When BeTe4Zn3 (space group #215) ((001)-plane biaxial strain: +1.5%) is calculated with BLYP+D3(BJ)-ATM, the static dielectric constant is 11.

When GaSc3SeTe5 (space group #6) is calculated with r²SCAN+rVV10, the volume is 29 Å³ per atom.